Computed values

Q: What does r²SCAN give for Pb<sub>7</sub>S<sub>8</sub>Sn in P4/mmm?
A: The lattice constant a is 5.957 Å and the lattice constant c is 11.91 Å.

Q: What does r²SCAN give for oxygen on the boron site in tetragonal dichromium boride (25% O doping)?
A: The lattice constant a is 4.978 Å, the lattice constant c is 4.478 Å, the mean distance from the doped site to its 10 nearest neighbours is 2.160 Å and the change in volume per atom is 0.193 %.

Q: What does r²SCAN give for indium on the germanium site in Ge<sub>4</sub>TaZr<sub>5</sub> in P4/m (on 1 of 12 sublattice sites)?
A: The lattice constant a is 7.141 Å, the lattice constant c is 3.765 Å, the mean distance from the doped site to its 9 nearest neighbours is 2.867 Å and the change in volume per atom is 1.424 %.

Task: estimate the r²SCAN result for Li3BaTa4O12 in Im-3.
Answer: lattice constant a 7.721 Å

Task: estimate the r²SCAN+D3(BJ) result for MoS<sub>8</sub>TaW<sub>2</sub> in P1.
Answer: lattice constant a 3.210 Å, lattice constant b 5.566 Å and lattice constant c 12.67 Å

Task: estimate the r²SCAN result for aluminum on the gallium site (8-fold site) in Ga<sub>3</sub>MgNi<sub>4</sub> in R-3m (on 1 of 12 sublattice sites).
Answer: lattice constant a 4.102 Å, lattice constant c 20.15 Å, mean distance from the doped site to its 8 nearest neighbours 2.467 Å and change in volume per atom -0.172 %

Task: estimate the r²SCAN+D3(BJ) result for iodine on the selenium site in S<sub>4</sub>Se<sub>2</sub>Sn<sub>2</sub>Zr in C2/m (on 1 of 12 sublattice sites).
Answer: lattice constant a 13.96 Å, lattice constant b 3.713 Å, lattice constant c 8.827 Å, mean distance from the doped site to its 3 nearest neighbours 3.033 Å and change in volume per atom 1.626 %

Task: estimate the HSE06 result for fluorine on the oxygen site (site 2 of 2) in jimboite (B<sub>2</sub>Mn<sub>3</sub>O<sub>6</sub>) (on 1 of 24 sublattice sites) (remark: not the ground state).
Answer: lattice constant a 4.661 Å, lattice constant b 5.712 Å, lattice constant c 8.787 Å, mean distance from the doped site to its nearest neighbour 1.411 Å and change in volume per atom 1.400 %